- orthorhombic PtBiSb (Pca2₁): r²SCAN+rVV10 net magnetic moment μ 0.0 μ_B/atom
- Cu3Au-type ScPt₃: DFT-PBE net magnetic moment μ 0.0 μ_B/atom
- monoclinic LiAsTeSe (Cm): DFT (r2SCAN) net magnetic moment μ 0.0 μ_B/atom
- BaMnNH (P4/nmm): DFT (r2SCAN) net magnetic moment μ 0.0 μ_B/atom
- TaCl4 (C2/m): r²SCAN+rVV10 net magnetic moment μ 0.0 μ_B/atom
- trigonal TiNbMo (P-3m1): DFT-PBE net magnetic moment μ 0.0 μ_B/atom
- tetragonal VCoGa₈ (P4/nmm): DFT (r2SCAN) net magnetic moment μ 0.0 μ_B/atom
- monoclinic LaAuS₂ (P2₁/c): DFT (r2SCAN) net magnetic moment μ 0.0 μ_B/atom